1. Cl1 Mg8 O11 Zn4 (P3m1): DFT-PBE (remark: doubtful) highest spin magnetic moment among all atomic sites 0.011 Bohr magnetons
2. Rb2KCrF6 (Fm-3m), (110) surface, 9.5 Å film: DFT-PBE highest spin magnetic moment among all atomic sites 2.360 Bohr magnetons